| Crystal | Symmetry | System | Theory | Remark | Result |
|---|---|---|---|---|---|
| elemental silicon-I | - | As on a lattice site adjacent to the vacancy, net spin moment: 1 μB for charge 0, 0 μB for charge -1 | hybrid DFT (HSE06) | the spin is unsure; other motions may carry the capture; the carrier moves to other atoms on the way, and a lower barrier may exist; such barriers missed their lab check, and real ones can be far lower | Marcus barrier for hole capture in charge state -1 0.23 eV |
| hexagonal gallium mononitride | - | substitutional B on the Ga site adjacent to a Ga monovacancy, net spin moment: 2 μB for charge +1, 3 μB for charge 0 | DD-r²SCAN | the same atoms are lower as another defect; may be a broken-symmetry spin state; the spin is unsure; other motions may carry the capture; such barriers missed their lab check, and real ones can be far lower | Marcus barrier for conduction-band electron capture by the +1 charge state 2.08 eV |
| monoclinic HfO2 | P21/c | N on O's site, on the O site with 3 Hf neighbours at a mean 2.08 Å, net spin 1 μB at charge +6 and 0 μB at charge +5, in a metastable form at charge +5 | DFT (r2SCAN) | it has rearranged away from the named sites; an unsure charge correction; other motions may carry the capture; one charge would lose its carrier to a band; from an extrapolated curve; such barriers missed their lab check, and real ones can be far lower | Marcus barrier for conduction-band electron capture by the +6 charge state 1.72 eV |
| α-quartz SiO2 | P3221 | Sn on Si's site next to a vacancy of O, net spin 0 μB at charge +2 and 1 μB at charge +1 | hybrid DFT (HSE06) | it has rearranged away from the named sites; one charge is never the lowest (negative U); an unsure charge correction; other motions may carry the capture; one vibration describes it poorly; such barriers missed their lab check, and real ones can be far lower | Marcus barrier for conduction-band electron capture by the +2 charge state 1.09 eV |
| β-trisilicon tetranitride | P63/m | substitutional Sb on the Si site, net spin moment: 0 μB for charge +1, 1 μB for charge 0 | hybrid DFT (HSE06) | one charge is never the lowest (negative U); such barriers missed their lab check, and real ones can be far lower | Marcus barrier for conduction-band electron capture by the +1 charge state 0.25 eV; classical barrier for hole capture at charge state 0 (configuration-coordinate diagram) 1.16 eV; Marcus barrier for hole capture in charge state 0 0.94 eV |
| diamond-cubic Ge | Fd-3m | Cu on Ge's site, net spin 1 μB at charge -2 and 0 μB at charge -3 | DFT (r2SCAN) | one charge would lose its carrier to a band; the carrier changes its orbital on the way; such barriers missed their lab check, and real ones can be far lower | Marcus barrier for conduction-band electron capture by the -2 charge state 0.04 eV; Marcus barrier for hole capture in charge state -3 1.28 eV |
| zinc-blende SiGe | F-43m | vacancy of Si next to interstitial F, an ordered alloy, net spin 0 μB at charge +1 and 1 μB at charge 0 | DFT (r2SCAN) | the same atoms are lower as another defect; such barriers missed their lab check, and real ones can be far lower | Marcus barrier for conduction-band electron capture by the +1 charge state 0.62 eV; classical barrier for hole capture at charge state 0 (configuration-coordinate diagram) 0.00 eV; Marcus barrier for hole capture in charge state 0 0.00 eV |
| 4H-SiC | P63mc | interstitial Ir, net spin 0 μB at charge +1 and 1 μB at charge 0 | HISS | other motions may carry the capture; such barriers missed their lab check, and real ones can be far lower | Marcus barrier for conduction-band electron capture by the +1 charge state 0.26 eV |
| beta-Ga2O3 | C2/m | vacancy of O, on the O site with 3 Ga neighbours at a mean 1.91 Å, net spin 0 μB at charge +2 and 1 μB at charge +1, in a metastable form at charge +2 | hybrid DFT (HSE06) | one charge is never the lowest (negative U); one vibration describes it poorly; the host also self-traps holes; from an extrapolated curve; such barriers missed their lab check, and real ones can be far lower | Marcus barrier for hole capture in charge state +1 0.14 eV |